Calculated properties

Within DFT-PBEsol, Zn-alloyed rock-salt CaO containing 1 Zn in place of Ca per 16 formula units (fully relaxed) (remark: not checked against measurements) is found to have an energy with respect to 0.937 rock-salt CaO + 0.063 wurtzite ZnO of 42.7 meV per formula unit.